Simulation summary

We ran r²SCAN on GaZr6Si (space group P-6m2) and found that its energy of formation is -0.36 eV per atom. We ran SevenNet-l3i5 (machine-learned potential) on Cd5BeS6 (space group P3m1) and found that its energy of formation is -0.63 eV per atom. We ran RPA@r2SCAN on B4N3As (space group Amm2) and found that its energy of formation is -0.29 eV per atom. We ran PBEsol on SrZnBiH (space group P3m1) and found that its energy of formation is -0.53 eV per atom. When Ag5F4I (space group I4/m) is calculated with MS0 (remark: doubtful: it includes the strain energy of another functional's geometry), the energy of formation is -0.78 eV per atom. We ran RPA@r2SCAN on In2PdIr2MnTi2 (space group P-4m2) and found that its energy of formation is -0.53 eV per atom. We ran r2SCAN-L on PbSn2Ti3Zr3 (space group P-62m) (remark: doubtful: it includes the strain energy of another functional's geometry) and found that its energy of formation is -0.33 eV per atom. When GdCu2Al3 (space group P6/mmm) is calculated with HSE06 (remark: doubtful: it includes the strain energy of another functional's geometry), the energy of formation is -0.46 eV per atom. We ran r2SCAN+rVV10 on GaV4C2As (space group P-6m2) (remark: doubtful: it includes the strain energy of another functional's geometry) and found that its energy of formation is -0.62 eV per atom. When Ni4PdCo2Ru (space group P-4m2) is calculated with optPBE-vdW (remark: doubtful: it includes the strain energy of another functional's geometry), the energy of formation is 0.11 eV per atom. When YInCu2O2Se2 (space group P4mm) is calculated with HSE06 (remark: doubtful: it includes the strain energy of another functional's geometry), the energy of formation is -1.44 eV per atom. When Zn2SnCdTe4 (space group I-4) is calculated with HSE06 (remark: doubtful: it includes the strain energy of another functional's geometry), the energy of formation is -0.39 eV per atom. When C4H4N6Te5 (space group P21/c) is calculated with r2SCAN+D3(BJ), the energy of formation is 0.11 eV per atom. We ran vdW-DF2 on IrMg2Ca (space group Cmcm) and found that its energy of formation is -0.57 eV per atom. We ran LAK on Sn2CrO6 (space group P42/mnm) (remark: doubtful: it includes the strain energy of another functional's geometry) and found that its energy of formation is -2.03 eV per atom. When SnPtLi (space group F-43m) is calculated with MACE-MPA-0 (machine-learned potential), the energy of formation is -0.56 eV per atom. We ran OFR2 on Hg2CdTe3 (space group I4/mmm) (remark: doubtful: it includes the strain energy of another functional's geometry) and found that its energy of formation is -0.16 eV per atom. When Fr3CuAg2Sb2 (space group C2/m) is calculated with r2SCAN+D4+SOC (remark: doubtful: it includes the strain energy of another functional's geometry), the energy of formation is -0.31 eV per atom. We ran PBEsol on BaSiH6 (space group Fm-3m) and found that its energy of formation is -0.10 eV per atom. When CdLiPS4 (space group I-4) is calculated with r²SCAN, the energy of formation is -0.77 eV per atom. We ran optB86b-vdW on ZnCa3O (space group Pm-3m) and found that its energy of formation is -1.36 eV per atom. We ran MACE-MPA-0 (machine-learned potential) on PbIr3B (space group R-3m) and found that its energy of formation is 0.01 eV per atom. When Be4RbAs3 (space group P4/mmm) is calculated with PET-OMAD-S (machine-learned potential), the energy of formation is -0.26 eV per atom. We ran r2SCAN+rVV10 on TiV4C5 (space group R-3m) (remark: doubtful: it includes the strain energy of another functional's geometry) and found that its energy of formation is -0.70 eV per atom.